When the aqueous cleavage of the Si-Si bond of SiH2F-SiH3 (a cluster model of silicon) by acid hydrolysis with H3O⁺ (3 further explicit waters, etchant at 1 mol/L, an alternative to the lowest path found, direct path with no adduct) is calculated with DLPNO-CCSD(T)/CBS//B3LYP-D4 plus ωB97M-V/SMD solvation (remark: this method missed its lab check; probably too high, as the hydronium must stay beside the bond), the largest free energy barrier at 25 °C measured from the reactants or any preceding minimum is 171.3 kJ/mol.
When the aqueous cleavage of the Si-N bond of Si(NHSiH3)(NH2)2-NH2 (a cluster model of silicon nitride) by acid hydrolysis with H3O⁺ (3 further explicit waters, etchant at 1 mol/L, associative path) is calculated with ωB97M-V/SMD//B3LYP-D4 (remark: this method missed its lab check; ωB97M-V's Si-N barriers are far below those from measured etch rates), the ΔG‡ at 25 °C (maximum rise in G from the reactants or any prior on- or off-path minimum) is 26.1 kJ/mol.
When the aqueous hydrolysis by water of the Y-O bond in the yttrium silicate cluster model Y(OH)₂(H₂O)-OSi(OH)₃ (hydrolysis in pure H₂O, 3 explicit waters in addition to the reactants) is calculated with PBE0-D3(BJ)/SMD//B3LYP-D4 (remark: this method missed its lab check; the metal has fewer neighbors than in many solids, so may react far more easily than its film; the metal may hold too few waters; ωB97M-V's barriers on metals are below measured ones; forms with a further bridge, which can be much lower, were left out), the largest free energy barrier at 25 °C measured from the reactants or any preceding minimum is 29.5 kJ/mol and the log10 of the reaction rate per bond in 1/s from the Eyring equation for pure water at 25 °C is 7.6.
We ran LC-ωPBE-D3(BJ)/SMD//B3LYP-D4 on aqueous-phase oxidation of the Si-Si bond of SiF₃-Si(SiH₃)(GeH₃)₂ (SiGe cluster model) by PAA (with 3 extra water molecules treated explicitly, 1 mol L⁻¹ etchant, oxidation via a multistep mechanism) (remark: this method missed its lab check) and found that its largest free energy barrier at 25 °C measured from the reactants or any preceding minimum is 57.4 kJ/mol and its log10 k (Eyring, per bond, k in s⁻¹, 25 °C, 1 M etchant) is 2.7.
We ran PBE0-D3(BJ)/SMD//B3LYP-D4 on the aqueous cleavage of the Si-N bond of Si(NH2)F2-NHSiH3 (a cluster model of silicon nitride) by HO2⁻ (keeping its O-O bond) (3 further explicit waters, etchant at 1 mol/L, associative path) (remark: this method missed its lab check; ωB97M-V's Si-N barriers are far below those from measured etch rates) and found that its largest free energy barrier at 25 °C measured from the reactants or any preceding minimum is 33.3 kJ/mol and its log10 k (Eyring, per bond, k in s⁻¹, 25 °C, 1 M etchant) is 7.0.
We ran r2SCAN-D4/SMD//B3LYP-D4 on HF-mediated Sn–O bond scission in the SnO model cluster Sn(OH)-OSnOH in water (3 added explicit waters, c(etchant) = 1 mol/L, via initial addition of the new group to the metal) (remark: this method missed its lab check; rough, as its top isn't a saddle; the metal has fewer neighbors than in many solids, so may react far more easily than its film; the metal may hold too few waters; ωB97M-V's barriers on metals are below measured ones; forms with a further bridge, which can be much lower, were left out) and found that its largest free energy barrier at 25 °C measured from the reactants or any preceding minimum is 32.8 kJ/mol and its log10 k (Eyring, per bond, k in s⁻¹, 25 °C, 1 M etchant) is 7.0.
We ran LC-ωPBE-D3(BJ)/SMD//B3LYP-D4 on HF-mediated Ge–O bond scission in the GeO₂ model cluster Ge(OH)₃-OGe(OH)₃ in water (2 extra explicit H2O, [etchant] = 1 M, associative pathway) (remark: this method missed its lab check) and found that its largest free energy barrier at 25 °C measured from the reactants or any preceding minimum is 46.5 kJ/mol and its log10 k (Eyring, per bond, k in s⁻¹, 25 °C, 1 M etchant) is 4.6.
We ran PBE0-D3(BJ)/SMD//B3LYP-D4 on the wet-etch reaction in which aqueous HF₂⁻ breaks the Si-Si bond of silicon modeled as a SiH₂(SiH₃)-SiH₃ cluster (no further explicit waters, etchant at 1 mol/L, an alternative to the lowest path found, direct path with no adduct) (remark: this method missed its lab check; with so few waters the barrier may be far off) and found that its largest free energy barrier at 25 °C measured from the reactants or any preceding minimum is 83.4 kJ/mol.
We ran PBE0-D3(BJ)/SMD//B3LYP-D4 on aqueous-phase Ge–Si bond scission by HF + H₃O⁺ in the SiGe model cluster Ge(SiH₃)₃-SiH₃ (direct reaction with 1 M pre-associated etchant without forming an adduct, 3 extra explicit solvent waters) (remark: this method missed its lab check; a lower path may exist; ωB97M-V's barriers for Ge and SiGe are far above those from measured etch rates) and found that its largest free energy barrier at 25 °C measured from the reactants or any preceding minimum is 201.2 kJ/mol and its log₁₀(k_TST/s⁻¹) per bond (25 °C, [preassociated etchant] = 1 M) is -22.4.
When Zr–O bond rupture upon OH⁻ attack on the Zr-silicate model compound ZrF₃-OSi(OH)₃ in aqueous media (3 additional explicit water molecules, 1 M etchant, hydrolysis) is calculated with ωB97M-V/SMD//B3LYP-D4 (remark: this method missed its lab check; the metal has fewer neighbors than in many solids, so may react far more easily than its film; the metal may hold too few waters; ωB97M-V's barriers on metals are below measured ones; forms with a further bridge, which can be much lower, were left out), the largest free energy barrier at 25 °C measured from the reactants or any preceding minimum is 46.4 kJ/mol and the log10 k (Eyring, per bond, k in s⁻¹, 25 °C, 1 M etchant) is 4.7.
When Si–O bond cleavage in SiF₃-OHf(OH)₃ (hafnium silicate cluster model) by HF with H₃O⁺ in aqueous solution (reactants plus 3 explicit H2O, preformed etchant complex conc. 1 M, associative mechanism, alt. to lowest path found) is calculated with PBE0-D3(BJ)/SMD//B3LYP-D4 (remark: this method missed its lab check; the metal has fewer neighbors than in many solids, so may react far more easily than its film; the metal may hold too few waters; forms with a further bridge, which can be much lower, were left out), the largest free energy barrier at 25 °C measured from the reactants or any preceding minimum is 43.5 kJ/mol.
We ran PBE0-D3(BJ)/SMD//B3LYP-D4 on the cleavage of the Si–C bond in SiF₃-CH₂CH₂SiH₃ (model cluster for SiC or SiCO) by aqueous OH⁻ (3 extra explicit H2O, [etchant] = 1 M, associative pathway) (remark: this method missed its lab check) and found that its largest free energy barrier at 25 °C measured from the reactants or any preceding minimum is 138.0 kJ/mol and its log10 k (Eyring, per bond, k in s⁻¹, 25 °C, 1 M etchant) is -11.4.
We ran LC-ωPBE-D3(BJ)/SMD//B3LYP-D4 on the aqueous cleavage of the Si-O bond of Si(OH)3-OGa(OH)2(H2O) (a cluster model of a silicate of Ga) by HF (3 further explicit waters, etchant at 1 mol/L, associative path) (remark: this method missed its lab check; the metal has fewer neighbors than in many solids, so may react far more easily than its film; the metal may hold too few waters; forms with a further bridge, which can be much lower, were left out) and found that its largest free energy barrier at 25 °C measured from the reactants or any preceding minimum is 45.3 kJ/mol and its log10 k (Eyring, per bond, k in s⁻¹, 25 °C, 1 M etchant) is 4.9.
When the aqueous cleavage of the Zn-O bond of Zn(OH)(H2O)2-OZn(OH)(H2O)2 (a cluster model of an oxide of In, Ga, Zn or Sn, such as IGZO or ITO) by HF with H3O⁺ (3 further explicit waters, etchant at 1 mol/L, its parts already together, a path on which the metal first binds the new group) is calculated with ωB97M-V/C-PCM//B3LYP-D4 (remark: this method missed its lab check; the metal has fewer neighbors than in many solids, so may react far more easily than its film; the metal may hold too few waters; ωB97M-V's barriers on metals are below measured ones; forms with a further bridge, which can be much lower, were left out), the largest free energy barrier at 25 °C measured from the reactants or any preceding minimum is 34.7 kJ/mol and the log₁₀(k_TST/s⁻¹) per bond (25 °C, [preassociated etchant] = 1 M) is 6.7.
When the aqueous cleavage of the Si-Ge bond of Si(GeH3)(OH)2-GeH3 (a cluster model of SiGe) by water (6 further explicit waters, in pure water, an alternative to the lowest path found, direct path with no adduct) is calculated with PBE0-D3(BJ)/SMD//B3LYP-D4 (remark: this method missed its lab check; ωB97M-V's barriers for Ge and SiGe are far above those from measured etch rates), the largest free energy barrier at 25 °C measured from the reactants or any preceding minimum is 68.9 kJ/mol.
We ran ωB97M-V/SMD//B3LYP-D4 on neutral Ge–Si bond hydrolysis in GeH₂(SiH₃)–SiH₃ (SiGe cluster model) in water (+6 explicit H2O, pure H2O, direct, no adduct) (remark: this method missed its lab check; rough, as its top isn't a saddle; ωB97M-V's barriers for Ge and SiGe are far above those from measured etch rates) and found that its largest free energy barrier at 25 °C measured from the reactants or any preceding minimum is 191.1 kJ/mol and its log10 of the reaction rate per bond in 1/s from the Eyring equation for pure water at 25 °C is -20.7.
We ran r2SCAN-D4/SMD//B3LYP-D4 on the aqueous cleavage of the Si-O bond of Si(OSiH3)(OH)2-OH (a cluster model of SiO2) by water (helped by H3PO4) (3 further explicit waters, etchant at 1 mol/L, an alternative to the lowest path found, associative path) (remark: this method missed its lab check; the vibrations don't confirm a saddle) and found that its largest free energy barrier at 25 °C measured from the reactants or any preceding minimum is 71.5 kJ/mol.
When HF-mediated Si–Ge bond scission in the SiGe model cluster SiF₃-Ge(SiH₃)₃ in water (3 extra explicit H2O, [etchant] = 1 M, associative pathway) is calculated with PBE0-D3(BJ)/SMD//B3LYP-D4 (remark: this method missed its lab check; B3LYP-D4 and ωB97M-V disagree, so the saddle may be misplaced; ωB97M-V's barriers for Ge and SiGe are far above those from measured etch rates), the largest free energy barrier at 25 °C measured from the reactants or any preceding minimum is 65.7 kJ/mol and the log10 k (Eyring, per bond, k in s⁻¹, 25 °C, 1 M etchant) is 1.3.
We ran r2SCAN-D4/SMD//B3LYP-D4 on the aqueous cleavage of the Ge-Ge bond of GeH-Ge at a corner of a ten-atom cage cut from germanium and capped with H, as on a (111) face (a cluster model of germanium) by water (3 further explicit waters, in pure water, direct path with no adduct) (remark: this method missed its lab check; rough, as its top isn't a saddle; ωB97M-V's barriers for Ge and SiGe are far above those from measured etch rates) and found that its largest free energy barrier at 25 °C measured from the reactants or any preceding minimum is 164.2 kJ/mol and its log10 of the reaction rate per bond in 1/s from the Eyring equation for pure water at 25 °C is -16.0.
We ran ωB97M-V/C-PCM//B3LYP-D4 on the aqueous cleavage of the B-O bond of B(OH)F-OSi(OH)₃ (a cluster model of borosilicate glass) by HF with HCl (3 extra explicit H2O, [preassociated etchant] = 1 M, associative mechanism) (remark: this method missed its lab check; rough, as its top isn't a saddle) and found that its ΔG‡ at 25 °C (maximum rise in G from the reactants or any prior on- or off-path minimum) is 31.5 kJ/mol and its log₁₀(k_TST/s⁻¹) per bond (25 °C, [preassociated etchant] = 1 M) is 7.3.
We ran ωB97M-V/SMD//B3LYP-D4 on the aqueous oxidation of the Si-Si bond of Si(OH)3-Si(OH)3 (a cluster model of silicon) by peracetic acid (with 3 extra water molecules treated explicitly, 1 mol L⁻¹ etchant, oxidation via a multistep mechanism) (remark: this method missed its lab check) and found that its largest free energy barrier at 25 °C measured from the reactants or any preceding minimum is 87.4 kJ/mol, its log10 k (Eyring, per bond, k in s⁻¹, 25 °C, 1 M etchant) is -2.5 and its decimal logarithm of the second-order Eyring rate coefficient per bond in dm³ mol⁻¹ s⁻¹ at 25 °C and infinite dilution is -2.5.
When the aqueous cleavage of the Ti-O bond of Ti(OH)F2-OTi(OH)3 (a cluster model of TiO2) by water (3 further explicit waters, in pure water, hydrolysis) is calculated with r2SCAN-D4/SMD//B3LYP-D4 (remark: this method missed its lab check; the metal has fewer neighbors than in many solids, so may react far more easily than its film; the metal may hold too few waters; ωB97M-V's barriers on metals are below measured ones; forms with a further bridge, which can be much lower, were left out), the largest free energy barrier at 25 °C measured from the reactants or any preceding minimum is 43.7 kJ/mol and the log10 of the reaction rate per bond in 1/s from the Eyring equation for pure water at 25 °C is 5.1.
We ran ωB97M-V/C-PCM//B3LYP-D4 on HF/HCl etching of the Si–O bond of Si(OH)₂–O in the cyclic cluster Si(OH)₂O(SiH₂O)₂ modelling strained SiO₂, in aqueous solution (reactants plus 3 explicit H2O, preformed etchant complex conc. 1 M, associative mechanism, alt. to lowest path found) (remark: this method missed its lab check) and found that its largest free energy barrier at 25 °C measured from the reactants or any preceding minimum is 69.4 kJ/mol.
When the aqueous cleavage of the Si-N bond of Si(NH2)2(OH)-NHSiH3 (a cluster model of silicon nitride) by F⁻ (1 further explicit water, etchant at 1 mol/L, associative path) is calculated with r2SCAN-D4/SMD//B3LYP-D4 (remark: this method missed its lab check; with so few waters the barrier may be far off; ωB97M-V's Si-N barriers are far below those from measured etch rates), the largest free energy barrier at 25 °C measured from the reactants or any preceding minimum is 46.5 kJ/mol and the log10 k (Eyring, per bond, k in s⁻¹, 25 °C, 1 M etchant) is 4.7.